* low-density a-InGaZnO4 model with ρ = 5.24 g·cm⁻³, Zn atom (neighbours O at 1.99, 2.00 and 2.03 Å; H at 1.73 Å; nearest metal Zn at 2.73 Å; 1.73 Å from the defect) at an O vacancy holding one H (charge +1; as H on metal; the missing O was bonded to 1 In, 1 Ga and 1 Zn; nearest metals In at 2.1 Å, Zn at 2.4 Å, Ga at 3.3 Å, In at 3.5 Å and Zn at 3.7 Å): HSE06 ΔSCF on r2SCAN geometries (remark: not checked against measurements; a learned potential made the glass; includes a lasting rearrangement of the glass; without the cell's charged background, about 0.2 eV higher per unit of positive charge) zinc 2p core-level binding energy minus its mean value in the film without defects 0.30 eV
* initially bare Mo(110), then modified (added H: 4.8 per nm²), recoil ejection of H from the surface, kick along the outward normal to the H atom, which has 3 H-Mo bonds to the surface and is outermost, 0.84 nm² cell at 0 K: r2SCAN molecular dynamics (remark: not checked against measurements) est. post-escape outward K.E. of H (recoil energy 3.246 eV) 0.08 eV, est. post-escape outward K.E. of H (recoil energy 4.709 eV) 1.55 eV
* zinc-blende gallium monoarsenide in F-43m, cubic, complex formed by a vacancy on the Ga sublattice and an Al-on-Ga substitution, at the lowest point of the migration energy curve: DFT-PBEsol (remark: a rival form or path lies close; the same calculation in r2SCAN missed its lab check) charge-state -3 relaxation volume, Fermi level pinned to the valence band edge -18.4 Å^3, relaxation volume for q = -3, E_F at the CBM -69.8 Å^3
* SrTiO3 perovskite (1 Ga replacing Ti, 1 H interstitial, 8-f.u. cell), lowest in energy of the configurations tested, no applied stress, space group Pm, referred to pseudocubic axes a ≤ b ≤ c: DFT (LDA) (remark: not checked against measurements) cell parameter a 3.835 angstrom, cell parameter along the b axis 3.864 angstrom, cell parameter along the c axis 3.886 angstrom, V/f.u. 57.58 Å^3, mean metal–anion–metal bridging angle between octahedra 169.8 degrees, maximum deviation from 90° of the angles between lattice vectors 0.1 degrees